DFT results

- diamond cubic Si, substitutional selenium (Se_Si), charge state +1, 1 unpaired electron: DFT (r2SCAN) d(Se–Si) to the closest Si atom 2.51 Å, Se–Si stretching force constant for the nearest Si atom 2.8 eV/Å², 2nd to 4th shortest Se–Si interatomic distance 2.54 Å, Se–Si stretching force constant for the 2nd to 4th nearest Si atoms 1.6 eV/Å²